DFT results

1. amorphous In-Ga-Zn oxide (In:Ga:Zn = 1:3:6), O atom (of those within 4 Å) whose 1s level changes most at an O vacancy (charge +2): r2SCAN ΔSCF (remark: not checked against measurements; a learned potential made the glass; without the cell's charged background, about 0.2 eV higher per unit of positive charge; some sites aren't minima in HSE06; most sites include a lasting rearrangement of the glass) mean O 1s core-level binding-energy shift over 37 sites (relative to the O mean in the defect-free film) 0.35 eV, O 1s core-level shift (CLS) from the mean O 1s BE of the defect-free film, minimum across 37 sites -0.86 eV, Eb(O 1s, highest of 37 sites) − Eb(O 1s, defect-free film mean) 1.16 eV, ΔEB(O 1s) averaged over the 4 sites with a first coordination shell of 2 Ga and 1 Zn, measured from the mean O value in the film without defects 0.36 eV, ΔEB(O 1s) averaged over the 3 sites with a first coordination shell of 2 Ga and 2 Zn, measured from the mean O value in the film without defects 0.99 eV, ΔEB(O 1s) averaged over the 3 sites with a first coordination shell of 1 Ga and 2 Zn, measured from the mean O value in the film without defects -0.23 eV